Simulation summary

Q: What does r2SCAN+rVV10 give for scandium titanium antimonide (ScTiSb) (Cmcm, orthorhombic)?
A: The formation energy is -0.79 eV/atom.

Q: What does DFT (r2SCAN) give for HfZn (Pm-3m)?
A: The formation energy is -0.23 eV/atom.